Computed values

[r²SCAN+rVV10] tetragonal strontium chromium fluoride SrCrF4 (I4/mcm) (remark: or more): abs(Ev↑ − Ev↓) = 3 eV